| crystal | symmetry | case | functional | result |
|---|---|---|---|---|
| AlGaIn2O6 | P-6m2 | under 3 GPa | PBE | lowest ω_opt(Γ) (< 0 if imaginary) 87.10 1/cm |
| L12 tantalum trialuminide | - | - | PBE | lowest ω_opt(Γ) (< 0 if imaginary) 190.0 1/cm |
| 4H-GeC | P63mc | +2% biaxial strain in the (0001) plane, other dimensions held | PBEsol | lowest ω_opt(Γ) (< 0 if imaginary) 116.6 1/cm |
| InMo3Te3 | P63/m | -1% [11-20] uniaxial strain | PET-OMAD-S (machine-learned potential) | lowest ω_opt(Γ) (< 0 if imaginary) 37.77 1/cm |
| silicon dioxide | Pna21 | +1.6% [001] uniaxial strain | non-SCC DFTB (tight binding) | lowest ω_opt(Γ) (< 0 if imaginary) 89.49 1/cm |
| ordered AlP0.2As0.8 | I-4 | -4.5% equibiaxial strain in (001), other strain components zero | PET-OMat-S+D3(BJ) (machine-learned potential) | lowest ω_opt(Γ) (< 0 if imaginary) 98.63 1/cm |
| ClNZn2 | P3m1 | biaxially strained by +3% in the (0001) plane | LDA | lowest ω_opt(Γ) (< 0 if imaginary) 70.89 1/cm |
| Fe2Mn | P-3m1 | biaxially strained by -1.5% in the (0001) plane | PET-OMat-S (machine-learned potential) | lowest ω_opt(Γ) (< 0 if imaginary) 114.1 1/cm |
| HfO6SiZn2 | R3 | - | SevenNet-l3i5 (machine-learned potential) | lowest ω_opt(Γ) (< 0 if imaginary) 104.0 1/cm |
| C2Hf2NTi | P3m1 | - | PET-MAD-S 1.6 (machine-learned potential) | lowest ω_opt(Γ) (< 0 if imaginary) 108.7 1/cm |
| tantala | Cmmm | +3% [100] uniaxial strain | r2SCAN | lowest ω_opt(Γ) (< 0 if imaginary) -73.00 1/cm |
| ordered Ge0.5Si0.5S2 | I-4 | - | MACE-MPA-0 (machine-learned potential) | lowest ω_opt(Γ) (< 0 if imaginary) 91.41 1/cm |
| CSi14Sn | P-42m | - | GFN1-xTB (tight binding) | lowest ω_opt(Γ) (< 0 if imaginary) 70.00 1/cm |
| WSeTe | - | sheet | PET-OMAD-S (machine-learned potential) | lowest ω_opt(Γ) (< 0 if imaginary) 137.7 1/cm |
| Al2Cu4NbTi | P4/mmm | - | PET-OMat-S (machine-learned potential) | lowest ω_opt(Γ) (< 0 if imaginary) 68.06 1/cm |
| 2H-gallium antimonide | - | -1% [11-20] uniaxial strain | SevenNet-0 (machine-learned potential) | lowest ω_opt(Γ) (< 0 if imaginary) 46.48 1/cm |
| Ga4PAs2Sb | Amm2 | - | PBE | lowest ω_opt(Γ) (< 0 if imaginary) 46.66 1/cm |
| zinc-blende AlP | F-43m | +1.2% biaxial strain in the (110) plane | PBE | lowest ω_opt(Γ) (< 0 if imaginary) 415.3 1/cm |
| silver tantalate | Pm-3m | -3% equibiaxial strain in (001), other strain components zero | CHGNet 0.3.0 (machine-learned potential) | lowest ω_opt(Γ) (< 0 if imaginary) -196.6 1/cm |
| alpha-bismuth(III) selenide | - | biaxially strained by +2% in the (0001) plane | GFN1-xTB (tight binding) | lowest ω_opt(Γ) (< 0 if imaginary) 36.84 1/cm |
| β-InSe | P63/mmc | at 0.5 GPa | PBE+D3(BJ) | lowest ω_opt(Γ) (< 0 if imaginary) 19.56 1/cm |
| CSiO4 | F-43m | - | PBE | lowest ω_opt(Γ) (< 0 if imaginary) -218.0 1/cm |
| ordered Hf0.5Ti0.5N | C2/m | - | MACE-MPA-0 (machine-learned potential) | lowest ω_opt(Γ) (< 0 if imaginary) 111.8 1/cm |
| Al2PAs | R3m | - | PBEsol | lowest ω_opt(Γ) (< 0 if imaginary) 85.15 1/cm; orientationally averaged electronic relative permittivity εr,∞ 8.899 |